Simulation summary

Crystal, Space group, System, observed, Method, Remark, Computed band-gap energy [eV]
rubidium lithium molybdate, Cc, -, -, hybrid DFT (HSE06), -, 6.14
MgCdSi2As4, I-4, -, -, hybrid DFT (HSE06), -, 1.88
Ag2In2Te3Se, C2, -, -, r²SCAN+rVV10, -, 0.49
In2CuAsSe2, I-4m2, -, -, r²SCAN+rVV10, -, 0.00
CuLiSe2, Pnnm, -, -, hybrid DFT (HSE06), -, 0.43
InHg2CuS4, I-4, -, -, hybrid DFT (HSE06), -, 0.69
W12Sc11SbO48, P2/m, -, -, r²SCAN+U, -, 1.08
Pt3SmS4, Pm-3n, -, -, DFT (r2SCAN), 4f levels left out, 0.00
Ga4Sc3, Cmcm, spin-paired calculation, -, DFT (r2SCAN), -, 0.00
PbTeSe3, Pnma, -, -, r²SCANh, -, 0.84
Al3Co2, P-3m1, -, -, DFT (r2SCAN), -, 0.00
Cu3BiTe3, R-3, -, -, hybrid DFT (HSE06), -, 1.02
Rb2CsSb2Cl9, P-3m1, -, -, hybrid DFT (HSE06), -, 2.81
Sn16Mg15GeP32, I-4, -, -, r²SCANh, -, 0.81
GdTlK2I6, C2, -, -, hybrid DFT (HSE06), -, 4.07
chalcopyrite In0.5Ga0.5Sb, -, -, "In0.5Ga0.5Sb (alloy, F-43m): band gap 0.34 eV", DFT (r2SCAN), -, 0.19
WFe2O6, Pbcn, -, -, hybrid DFT (HSE06), -, 2.97
Ag3SF, R3, -, -, evGW0, -, 1.75
BiLiGe3Te5, R3m, -, -, hybrid DFT (HSE06), -, 1.13
cristobalite-like germanium diselenide, I-42d, -, "GeSe2 (amorphous, glass): optical gap 2.24 eV (approximate)", r²SCAN+rVV10, -, 1.81
TaCu3Se3S, R3m, -, -, hybrid DFT (HSE06), -, 2.50
CoCa3C4, C2/m, -, -, DFT (r2SCAN), -, 0.00
O3-type potassium chromite, -, -, -, DFT (r2SCAN), -, 2.81
B20 AlPd, -, -, -, DFT (r2SCAN), -, 0.00